[PBEsol+SOC] AlMn2Mo (Fm-3m) (remark: doubtful): net magnetization = 1.07 Bohr magnetons per atom
[r2SCAN] CoY6Br10 (P-1), (001)-oriented surface, 8.4-Å-thick slab: net magnetization = 0.06 Bohr magnetons per atom
[PBEsol] TiCoNiCu (P4mm), (110) surface, 6.3 Å film: net magnetization = 0.11 Bohr magnetons per atom
[r2SCAN] CoPd2Ni (R3m): net magnetization = 0.83 Bohr magnetons per atom
[HSE06] iron(II) fluoride (C2/m), (110)-oriented surface, 3.7-Å-thick slab (remark: not the ground state): net magnetization = 1.33 Bohr magnetons per atom
[r2SCAN] Ni2PdPt (R-3m), (11-20)-oriented surface, 6.7-Å-thick slab: net magnetization = 0.67 Bohr magnetons per atom
[PBEsol] Ru4CrTi3 (P4/mmm), (110)-oriented surface, 6.4-Å-thick slab: net magnetization = 0.17 Bohr magnetons per atom
[PBEsol+SOC] monoclinic TbHO2: net magnetization = 1.48 Bohr magnetons per atom
[PBEsol] FeCo2Ni2 (I4mm), (110) surface, 3.5 Å film: net magnetization = 1.56 Bohr magnetons per atom
[r2SCAN] HoLiSe2 (R-3m): net magnetization = 1.00 Bohr magnetons per atom
[TASK] neptunium dioxide (Fm-3m): net magnetization = 1.00 Bohr magnetons per atom
[PBEsol] CrMn2Si (Fm-3m), (110) surface, 3.9 Å film (remark: doubtful): net magnetization = 0.49 Bohr magnetons per atom